Calculated properties

When wurtz-stannite Ag2HgGeS4 (Pmn21) is calculated with r2SCAN, the formation energy per atom is -0.30 eV/atom.
When Ga2SbP (I-42d, tetragonal) is calculated with HSE06, the formation energy per atom is -0.35 eV/atom.
When ZnAlPS (R3m, rhombohedral) (NM calculation) is calculated with r2SCAN, the formation energy per atom is -0.86 eV/atom.
We ran PBEsol on BaThN2 (P6_3/mmc, hexagonal) and found that its formation energy per atom is -1.30 eV/atom.
When MoGa12 (Im-3m, cubic) is calculated with r2SCAN, the formation energy per atom is -0.04 eV/atom.
When CuZn2AlTe4 (I-42m) is calculated with HSE06, the formation energy per atom is -0.57 eV/atom.
We ran r2SCANh on aeschynite-type calcium metatantalate and found that its formation energy per atom is -3.30 eV/atom.
When Ca2Ni2Cu (Immm, orthorhombic) is calculated with r2SCAN, the formation energy per atom is -0.10 eV/atom.
When MgAu2 (Cmcm, orthorhombic) is calculated with r2SCAN+rVV10, the formation energy per atom is -0.45 eV/atom.
We ran HSE06 on Mg2HgCdSe4 (I-42m, tetragonal) and found that its formation energy per atom is -0.97 eV/atom.
When CdAuO2 (P-1, triclinic) is calculated with HSEsol, the formation energy per atom is -0.56 eV/atom.
When Li3BiS3 (R-3, rhombohedral) is calculated with r2SCAN, the formation energy per atom is -1.10 eV/atom.
We ran r2SCAN+rVV10 on NbIBr3 (Immm) and found that its formation energy per atom is -0.94 eV/atom.
We ran HSE06 on Na4Sr2SiAs4 (Cc, monoclinic) and found that its formation energy per atom is -0.77 eV/atom.
We ran r2SCAN on K2CdGeS4 (C2) and found that its formation energy per atom is -0.99 eV/atom.
We ran HSE06 on Zn2ScSbO6 (R3, rhombohedral) and found that its formation energy per atom is -2.05 eV/atom.
We ran r2SCAN on DyFe4B (P6/mmm, hexagonal) and found that its formation energy per atom is -0.18 eV/atom.
We ran r2SCAN on cementite (triiron carbide) (Pnma, orthorhombic) and found that its formation energy per atom is 0.16 eV/atom. In experiments on it, the formation enthalpy is 25.1 kJ/mol (298 K).
When ZrSnSe4 (P2/m, monoclinic) is calculated with HSE06, the formation energy per atom is -0.92 eV/atom.
We ran r2SCAN+rVV10 on MgZn4Te5 (P3m1, trigonal) and found that its formation energy per atom is -0.62 eV/atom.
We ran r2SCAN on strontium dinitrate (Pa-3, cubic) and found that its formation energy per atom is -1.17 eV/atom. In experiments on it, the formation enthalpy is -233.8 kcal/mol, or -1.1265 eV/atom (298 K).
When Cu2CdSnTe3S (Cm) is calculated with r2SCAN, the formation energy per atom is -0.32 eV/atom.
We ran HSE06 on YZnPO (R-3m, rhombohedral) and found that its formation energy per atom is -2.01 eV/atom.
When Ba3CaGe3 (Cmcm, orthorhombic) is calculated with r2SCAN, the formation energy per atom is -0.64 eV/atom.